{"formula": "Ti5Si3 (pentatitanium trisilicide)", "sg": "P63/mcm", "case": "Mn5Si3-type phase, stretched in the [0001] direction under uniaxial stress conditions", "xc": "PBEsol", "remark": "the same calculation in r2SCAN missed its lab check; in r2SCAN an instability sets in before the peak", "ideal tensile strength (first maximum of the true stress) [GPa]": 26.1}
{"formula": "the (10-15)[1-210] symmetric tilt grain boundary in hcp Ru", "case": "pulled along its normal at 0 K with the lateral lattice held, 60-site bicrystal 2.7 Å across at its narrowest with boundaries 12 Å apart, 450 eV cutoff", "xc": "RPBE", "remark": "not checked against measurements; usually a few % past an instability", "maximum normal stress in a first-principles tensile test [GPa]": 24.9}
{"formula": "the Σ5 (210)[001] symmetric tilt grain boundary in fcc Ir", "case": "pulled along its normal at 0 K with the lateral lattice held, 30-site bicrystal 3.9 Å across at its narrowest with boundaries 13 Å apart, 450 eV cutoff", "xc": "r2SCAN", "remark": "not checked against measurements; less sure, as a step didn't converge; a rearranged structure's, as it gave way in part first, so it may depend much on the loading steps; usually a few % past an instability", "maximum normal stress in a first-principles tensile test [GPa]": 32.1}
{"formula": "Co (cobalt metal)", "sg": "P63/mmc", "case": "tensile axis ∥ [2-1-10], all other σij = 0", "xc": "RPBE", "remark": "the same calculation in PBEsol missed its lab check; the functionals may not fail in the same way", "ideal tensile strength (first maximum of the true stress) [GPa]": 8.93}
{"formula": "SiC (carborundum)", "sg": "P63mc", "case": "6H, uniaxial tensile stress along [2-1-10]", "xc": "r2SCAN", "remark": "this method missed its lab check", "ideal tensile strength (first maximum of the true stress) [GPa]": 59.0, "σ_ideal/E": 0.118}
{"formula": "TaAl3 (tantalum trialuminide)", "sg": "I4/mmm", "case": "D022 structure, uniaxial tension along [001] at a constant hydrostatic pressure of 4 GPa, all other stress components relaxed, stress and strain measured from the hydrostatic state", "xc": "PBEsol", "remark": "not checked against measurements; in r2SCAN an instability sets in before the peak", "ideal tensile strength (first maximum of the true stress) [GPa]": 35.9, "engineering tensile strain at peak stress [%]": 25}
{"formula": "Cu (copper)", "sg": "Fm-3m", "case": "periodically ordered alloy containing 1 Pb_Cu per 16 Cu lattice sites, Cu15Pb (neutral, Im-3m), loaded in tension along [110] with the transverse and shear stresses relaxed", "xc": "r2SCAN", "remark": "not checked against measurements; earlier instabilities weren't tested", "ideal tensile strength (first maximum of the true stress) [GPa]": 3.76, "engineering tensile strain at peak stress [%]": 6.8, "change in ideal tensile strength relative to the pure host [%]": -30.8}
{"formula": "CaO (burnt lime)", "sg": "Fm-3m", "case": "tensile axis ∥ [100], all other σij = 0", "xc": "RPBE", "remark": "the same calculation in r2SCAN missed its lab check; in r2SCAN an instability sets in before the peak", "ideal tensile strength (first maximum of the true stress) [GPa]": 8.93}
{"formula": "Mo (molybdenum)", "sg": "Im-3m", "case": "periodically ordered alloy containing 1 Ta_Mo per 16 Mo lattice sites, Mo15Ta (Pm-3m), neutral cell, [100] uniaxial tension with lateral and shear stresses relaxed", "xc": "RPBE", "remark": "not checked against measurements; earlier instabilities weren't tested", "ideal tensile strength (first maximum of the true stress) [GPa]": 27.1, "engineering tensile strain at peak stress [%]": 12.5}
{"formula": "TiO2 (titanium(IV) oxide)", "sg": "I41/amd", "case": "anatase, pulled along [100] with all other stresses relaxed to zero", "xc": "RPBE", "remark": "the same calculation in r2SCAN missed its lab check; in r2SCAN an instability sets in before the peak", "ideal tensile strength (first maximum of the true stress) [GPa]": 17.9}
{"formula": "Al3Ni2", "sg": "P-3m1", "case": "D5_13, tensile loading in the [10-10] direction under uniaxial stress", "xc": "PBEsol", "remark": "the same calculation in r2SCAN missed its lab check", "ideal tensile strength (first maximum of the true stress) [GPa]": 18.5}
{"formula": "NbAl3", "sg": "I4/mmm", "case": "D022 structure, under a constant hydrostatic pressure of 8 GPa, in tension along [100], other stresses relaxed, stress and strain counted from the hydrostatic state", "xc": "r2SCAN", "remark": "not checked against measurements; in r2SCAN an instability sets in before the peak", "ideal tensile strength (first maximum of the true stress) [GPa]": 28.4, "engineering tensile strain at peak stress [%]": 15}
{"formula": "PdSi", "sg": "Pnma", "case": "MnP-type structure, axes b < a < c, in tension along [100], other stresses relaxed", "xc": "PBEsol", "remark": "the same calculation in r2SCAN missed its lab check; in r2SCAN an instability sets in before the peak", "ideal tensile strength (first maximum of the true stress) [GPa]": 14.8}